Simulation summary

Ge monovacancy near the interface between HfO2 and Ge(001), interface 1, upper Ge (001) face/HfO2, 7.5 Å on the Ge side, 4 Ge coordination at the site, E_F = E_V of Ge, vs. Ge; HSE06 hybrid DFT (remark: one site in one model; not converged with the cell's size; an unsure charge correction; not checked against measurements); ΔH_f (q = -4) 5.10 eV
an O vacancy in amorphous Sn-Zn oxide (Sn:Zn = 1:1), mean over sites, Fermi level at the conduction band minimum, against ½O2; DD-PBE0 (remark: a learned potential made the glass; not checked against measurements); charged-state formation energy (q = +2) 3.88 eV
near-interface Si_C defect in Al2O3/4H-SiC(0001), 0.5 Å into the 4H-SiC from interface 2, the C face, (000-1), of 4H-SiC against Al2O3, at a site bonded to 1 O + 3 Si, Fermi level at the VBM of 4H-SiC, against Si and graphite; HISS (remark: one site in one model; involves a charge that breaks a bond of the interface's own; not checked against measurements); ΔH_f (q = -2) 4.79 eV
a Si vacancy near the interface of SiO2 on relaxed Si0.25Ge0.75(001), 1.0 Å into the Si0.25Ge0.75 from interface 1, at a site bonded to 1 Ge + 1 O + 2 Si, Fermi level at the VBM of Si0.25Ge0.75, against Si; r2SCAN meta-GGA (remark: one site in one model; includes a wider rearrangement of the stack; not converged with the cell's size; not checked against measurements); ΔH_f (q = -2) 2.92 eV